Computed values

## (33-61) twin boundary in WC-type WC
PBEsol + Landauer transport results
remark: the same calculation in r2SCAN missed its lab check on pure metals' clean boundaries
specific resistance: 9.47 fΩ m²
mean electron reflection probability: 74.1 %
Landauer conductance per area: 0.07826 ×10¹⁵ S/m²

## ZrN (space group Fm-3m, cubic), suspended (110)-oriented film, 0.49 nm in thickness,, thickness of 3 atomic planes
RPBE on rescaled r²SCAN geometries results
remark: not checked against measurements
excess energy over the bulk crystal (0 K): 0.759 eV/atom
excess energy per nominal surface area (0 K): 2.42 J/m²

## Si, Sc at an interstitial site (Sc_i), global-minimum configuration found for each charge state
DD-r²SCAN results
remark: the spin is unsure
transition level above valence band (+1/0): 0.85 eV
pressure coefficient of the transition level's height above the valence band (+1/0): -17 meV/GPa
pressure coefficient of the transition level's depth below the conduction band (+1/0): 0 meV/GPa
lab value: Si (Fd-3m): defect level below the conduction band 0.21 eV (for Sc, donor, interstitial, DLTS)

## non-crystalline In–Ga–Zn oxide with [In]:[Ga]:[Zn] = 3:1:2, O atom (bonded to 2 In and 2 Zn; to 3 In and 1 Zn without the defect; 2.13 Å from the defect) at an O vacancy holding one H (charge +1; as H on metal; the missing O was bonded to 2 In and 2 Zn; nearest metals Zn at 1.8 Å, In at 2.1 Å, In at 2.5 Å, Zn at 2.6 Å and In at 3.1 Å)
HSE06 on r²SCAN geometries results
remark: such values missed their lab check; a learned potential made the glass; the sign means little, as η is near 1
quadrupole coupling C_Q of ¹⁷O: -2.67 MHz

## a-SiO2 with a surface OH coverage of 4.1 per nm², reaction O-H* + RuO4 → O-RuO3(OH)* at a full inhibitor layer of butanoic acid (bound by nPrCOOH + OH* → C4H7O2* + H2O; 3.4 per nm²), less one molecule per cell,, 1.45 nm² surface unit cell
r²SCAN+rVV10 results
remark: one patch of a glass that a learned potential made; the slab has a lower form
Bader charge of the reacting Ru atom at the transition state: 2.47 e

## InGaZnO4 in the amorphous state, Ga atom (neighbours O at 1.83, 1.84 and 1.92 Å; H at 1.62 Å; nearest metal In at 3.08 Å; 1.62 Å from the defect) at an O vacancy holding one H (charge +1; as H on metal; the missing O was bonded to 2 In and 1 Ga; nearest metals Ga at 1.8 Å, In at 2.2 Å, In at 3.0 Å, Ga at 3.7 Å and Ga at 3.7 Å)
HSE06 on r²SCAN geometries results
remark: such values missed their lab check; a learned potential made the glass; the sign means little, as η is near 1
quadrupole coupling C_Q of ⁷¹Ga: -17.7 MHz
field-gradient asymmetry η: 0.90

## Pca2₁ Hf0.5Zr0.5O2, Hf16Zr16O64 SQS (one configuration), (101) film, in-plane strain +1% biaxial, single domain, long axis labelled 1, polarization axis labelled 3 with its sense taken from the fluorite parent
DFT (LDA) results
remark: not checked against measurements
elastic constant C44: 88 GPa
elastic constant C55: 91 GPa
elastic constant C66: 131 GPa

## Al-terminated Al3Ti(110) with an adlayer of CHC, 1.4 nm² surface supercell
r²SCAN+rVV10//rev-vdW-DF2 results
remark: not checked against measurements
mean formation energy per adsorbate (0.7 per nm², against CH4(g) and H2(g)): 3.30 eV

## the aqueous cleavage of the Si-O bond of Si(CH3)2(OH)-OSiH3 (a cluster model of a low-k organosilicate) by HF2⁻, 3 further explicit waters, etchant at 1 mol/L, associative path
LC-ωPBE-D3(BJ)/SMD//B3LYP-D4 results
remark: this method missed its lab check
Gibbs energy barrier at 25 °C (largest rise from the reactants or any minimum reached first): 76.7 kJ/mol
log10 of the Eyring rate per bond in s⁻¹ (25 °C, 1 mol/L of etchant): -0.6

## the reaction MoI4* + SiCl3* → MoI3* + SiCl3I* on Si-terminated hexagonal MoSi2(10-11)
rev-vdW-DF2 results
remark: this method missed its lab check; the surface itself rearranges; close to its periodic image, so may depend on the cell's size; only an estimate, as no saddle converged; further bonds break past the saddle
activation barrier from the separately adsorbed reactants: 0.60 eV

## second intermediate in the aqueous cleavage of the Si-N bond of SiF3-NHSiH3 (a cluster model of silicon nitride) by HF with H3O⁺, 3 further explicit waters, etchant at 1 mol/L, its parts already together, associative path; at this point: adduct
B3LYP-D4/C-PCM results
Si-N distance (bond to the leaving group): 1.917 Å

## gaseous CHBrI2, name: bromodiiodomethane
CCSD(T)//ωB97X-D3(BJ) results
remark: not checked against measurements
adiabatic ionization energy (the cation is rearranged): 9.17 eV
vertical electron affinity: 0.70 eV
adiabatic electron affinity: 1.43 eV
anion vertical detachment energy: 2.34 eV